Simulation summary

cubic Ga16Os7Zr6 [Fm-3m], 189Os nuclear gamma resonance (NGR) spectrum
functional: r²SCAN
mean isomer shift δ (vs. ¹⁸⁹Ir source): 0.18 mm/s